Simulation summary

Calculations on SiO2 (Fd-3m) (-2.4% uniaxial strain along [001]) with non-SCC DFTB (tight binding) yield an E_strain of 2.455 meV atom⁻¹ and a longitudinal stress in uniaxial tension (+) or compression (−) of -1.955 GPa.
With DFT-PBE, we obtain for CdZnO2 (P3m1) (remark: without LO-TO splitting) a top zone-centre optical mode of 508 cm-1.